Calculated properties

| Compound | Space group | Case | Theory | Energy of defect formation with the Fermi level at the gap centre [eV] |
|---|---|---|---|---|
| monoclinic Ti<sub>2</sub>RbBr<sub>9</sub> | P2/c, #13 | substitutional gallium on the titanium site (Ga<sub>Ti</sub>), assuming phase equilibrium with the bulk decomposition products | r²SCAN+rVV10 with HSE06 band edges | 1.70 |
| monoclinic ZnSiAsP | Cc, #9 | substitutional carbon on the phosphorus site (C<sub>P</sub>), at the chemical potential limit most favorable to the defect | r²SCAN with HSE06 band edges | 1.52 |